{"formula": "Ca2PuO4", "sg": "Pbam", "xc": "HSE", "calculated E_gap [eV]": 3.52}
{"formula": "rubidium lead uranium telluride (Rb₂PbUTe₄)", "sg": "P2/m, no. 10", "xc": "HSE", "calculated E_gap [eV]": 1.56}
{"formula": "SrPdSn", "sg": "C2/m", "xc": "HSE", "calculated E_gap [eV]": 0.00}
{"formula": "potassium sodium iridium nitride (KNa₂IrN₂)", "sg": "Pnnm, no. 58", "xc": "HSE", "calculated E_gap [eV]": 3.33}
{"formula": "NH₄MnPO₄·H₂O", "sg": "Pnma, no. 62", "xc": "HSE", "calculated E_gap [eV]": 4.94}
{"formula": "Ce4ZnSe3", "sg": "Pm-3m", "xc": "HSE", "calculated E_gap [eV]": 0.00}
{"formula": "SrSO₃", "sg": "P2₁/m, no. 11", "xc": "r²SCAN", "calculated E_gap [eV]": 4.93}
{"formula": "rubidium thorium plutonium sulfide (Rb₂ThPuS₄)", "sg": "P2/m, no. 10", "xc": "r2SCAN+rVV10", "calculated E_gap [eV]": 0.00}
{"formula": "C₁₉H₁₆N₂O₄", "sg": "P1, no. 1", "xc": "HSE", "calculated E_gap [eV]": 2.72}
{"formula": "Yb-Pt-Pb compound Yb₂Pt₂Pb", "sg": "P4/mbm, no. 127", "xc": "HSE", "calculated E_gap [eV]": 0.00}
{"formula": "Mg2Pd5SnSi2", "sg": "P4/mbm", "xc": "r²SCAN", "calculated E_gap [eV]": 0.00}
{"formula": "lanthanum scandium telluride (LaScTe₂)", "sg": "R3m, no. 160", "xc": "HSE", "calculated E_gap [eV]": 0.00}